{"formula": "isolated system of one neutral lanthanum atom and one neutral iridium atom", "case": "lowest-energy state found, μ > 0 for Ir(δ+) polarity", "xc": "scalar-relativistic r²SCAN", "dipole moment at a separation of 0.9 Å [D]": 2.06, "dipole moment at a separation of 1 Å [D]": -1.53, "dipole moment at a separation of 1.1 Å [D]": -3.78, "dipole moment at a separation of 1.2 Å [D]": -4.90, "dipole moment at a separation of 1.3 Å [D]": -5.44, "dipole moment at a separation of 1.4 Å [D]": -5.66}
{"formula": "gaseous Ga(C5H10NOS)(Et)2 (C5H10NOS has SMILES CCN(CC)C(=O)[S-])", "case": "from the crystal with space group P21/c, 4 formula units per primitive cell, hypothetical packing copied from the In analogue", "xc": "rev-vdW-DF2", "dipole moment [D]": 3.08, "mean bond length ⟨d(Ga–S)⟩ [Å]": 2.428, "mean bond length ⟨d(Ga–C)⟩ [Å]": 1.977}
{"formula": "isolated system of one neutral sodium atom and one neutral indium atom", "case": "lowest-energy state found, μ > 0 for In(δ+) polarity", "xc": "scalar-relativistic r²SCAN", "dipole moment at a separation of 1.8 Å [D]": -4.35, "dipole moment at a separation of 2 Å [D]": -2.28, "dipole moment at a separation of 2.2 Å [D]": -2.97, "dipole moment at a separation of 2.4 Å [D]": -3.52, "dipole moment at a separation of 2.6 Å [D]": -3.93}
{"formula": "gaseous Sc(EtCp)3", "xc": "PBE0-D3(BJ)", "dipole moment [D]": 0.89, "HOMO level [eV]": -5.18, "theoretical HOMO-LUMO energy gap [eV]": 3.85, "zero-point correction [kJ mol⁻¹]": 1108.1, "standard absolute molar entropy, 298 K [J/(mol K)]": 650, "harmonic IR peak position of the most intense band [1/cm]": 801}
{"formula": "gaseous SiCl3(NiPr2)", "case": "name: trichloro(diisopropylamino)silane", "xc": "ωB97M-V without VV10//ωB97X-D3(BJ)", "dipole moment [D]": 3.00}
{"formula": "gaseous GaMe2(SMe)", "case": "name: (methanethiolato)dimethylgallium", "xc": "ωB97M-V without VV10//ωB97X-D3(BJ)", "dipole moment [D]": 1.80}
{"formula": "isolated system of one neutral titanium atom and one neutral lead atom", "case": "lowest-energy state found, μ > 0 for Pb(δ+) polarity", "xc": "scalar-relativistic r²SCAN", "dipole moment at a separation of 1.3 Å [D]": -6.26, "dipole moment at a separation of 1.4 Å [D]": -3.46, "dipole moment at a separation of 1.5 Å [D]": -2.85, "dipole moment at a separation of 1.6 Å [D]": -2.56, "dipole moment at a separation of 1.8 Å [D]": -1.79, "dipole moment at a separation of 2 Å [D]": -2.87}
{"formula": "isolated system of one neutral zinc atom and one neutral iridium atom", "case": "lowest-energy state found, μ > 0 for Ir(δ+) polarity", "xc": "scalar-relativistic r²SCAN", "dipole moment at a separation of 0.8 Å [D]": 2.11, "dipole moment at a separation of 0.9 Å [D]": 1.96, "dipole moment at a separation of 1 Å [D]": 1.69, "dipole moment at a separation of 1.1 Å [D]": 1.40, "dipole moment at a separation of 1.2 Å [D]": 1.20, "dipole moment at a separation of 1.3 Å [D]": 1.00}
{"formula": "gaseous W(NH2)6", "xc": "PBE0-D3(BJ)", "dipole moment [D]": 0.00, "HOMO level [eV]": -6.32, "theoretical HOMO-LUMO energy gap [eV]": 5.04, "zero-point correction [kJ mol⁻¹]": 416.3, "standard absolute molar entropy, 298 K [J/(mol K)]": 408, "harmonic IR peak position of the most intense band [1/cm]": 507}
{"formula": "gaseous Mo((CH3)3CN)2Cl2", "xc": "PBE0-D3(BJ)", "electric dipole moment [D]": 4.66, "HOMO energy [eV]": -7.25, "theoretical HOMO–LUMO energy gap [eV]": 5.04, "vibrational zero-point energy [kJ mol⁻¹]": 673.1, "S⦵ at 298 K [J/(mol K)]": 565}
{"formula": "gaseous FeBr(CO)4", "case": "name: bromotetracarbonyliron", "xc": "ωB97M-V without VV10//ωB97X-D3(BJ)", "dipole moment [D]": 3.37}
{"formula": "gaseous RuH(OSi(NH2)3)(chd)(CO)2", "case": "chd: 1,3-cyclohexadiene", "xc": "ωB97X-D3(BJ)", "dipole moment [D]": 3.56}
{"formula": "gaseous BMe3(NCMe)", "case": "name: (acetonitrile)trimethylboron", "xc": "ωB97M-V without VV10//ωB97X-D3(BJ)", "dipole moment [D]": 7.33}
{"formula": "isolated system of one neutral manganese atom and one neutral rubidium atom", "case": "lowest-energy state found, μ > 0 for Rb(δ+) polarity", "xc": "scalar-relativistic r²SCAN", "dipole moment at a separation of 0.6 Å [D]": 2.65, "dipole moment at a separation of 0.7 Å [D]": 2.25, "dipole moment at a separation of 0.8 Å [D]": 0.68, "dipole moment at a separation of 0.9 Å [D]": 0.19, "dipole moment at a separation of 1 Å [D]": 0.11, "dipole moment at a separation of 1.1 Å [D]": -0.54}
{"formula": "gaseous Nb(CH3)F4", "xc": "ωB97X-D3(BJ)", "dipole moment [D]": 1.65}
{"formula": "gaseous IrCp(CO)", "xc": "ωB97X-D3(BJ)", "dipole moment [D]": 2.92}